DFT results

Task: estimate the r²SCAN result for Pd8InGa2 [C2/m].
Answer: unscreened Drude ħω_p 5.17 eV, minimum unscreened ħω_p over polarizations 4.92 eV, plasmonic quality factor −ε_1/ε_2 at 633 nm 0.44, opaque-surface solar absorptance α_sol 35 %, fraction of daylight transmitted by a 10-nm-thick film 28 % and width of the energy range where the principal components of Re ε differ in sign 0.00 eV

Task: estimate the r²SCAN result for K2GePoO6 [#146].
Answer: number of electrons in occupied 6p states per Po atom 1.4, band center ε_6p − E_VBM of occupied Po states -4.02 eV, number of electrons in occupied 2p states per O atom 5.0 and band center ε_2p − E_VBM of occupied O states -1.54 eV

Task: estimate the r²SCAN result for In (indium metal) [#142].
Answer: ρλ product along the least favorable axis 11.1 ×10⁻¹⁶ Ω m²

Task: estimate the r2SCAN+rVV10 result for Er6CoTe2 [Amm2].
Answer: ρλ product along the least favorable axis 59.0 ×10⁻¹⁶ Ω m²

Q: What does r²SCAN give for PdPt2Se4 [Fd-3m]?
A: The computed band gap is 0.00 eV.

Task: estimate the r²SCAN result for SrAu12Al6 [#166].
Answer: average Bader volume of Sr 19.6 Å^3, average Bader volume of Au 24.5 Å^3 and average Bader volume of Al 7.0 Å^3

Q: What does r2SCAN+U give for Rb2GaPu3O12 [#12]?
A: The net μ_spin (SOC) is 2.79 μB per formula unit.

Q: What does r²SCAN give for SrMg4Cu2 [P42/mnm]?
A: The cell volume per atom is 22.0 Å³ per atom.

Task: estimate the r2SCAN+rVV10 shifted to the HSE06 gap result for RbK3Tl4Cl8 [R-3m].
Answer: ordinary index n_o at 589 nm (E ⊥ c) 1.84 and c-axis refractive index at 589 nm 1.85

Task: estimate the HSE result for AuSbSe [#29].
Answer: computed minimum direct band gap 0.87 eV, computed fundamental gap including spin–orbit effects 0.57 eV and computed minimum direct band gap with spin-orbit coupling 0.81 eV

Task: estimate the r2SCAN+rVV10 result for Tl3SmY2Se6 [#12].
Answer: shortest Y–Se bond length 2.87 Å, shortest Sm–Se bond length 2.91 Å and shortest Tl–Se bond length 3.27 Å

Q: What does r2SCAN+rVV10 give for SrZnBr4 [#88]?
A: The m_e* (DOS) is 0.35 m₀, the N_c at 300 K is 5.1e+18 cm^-3, the E_CB2 − E_CB1 is 1.49 eV, the effective mass of holes is 2.6 m₀, the hole DOS effective mass is 5.1 m₀ and the effective density of states at the valence band edge at 300 K is 2.9e+20 cm^-3.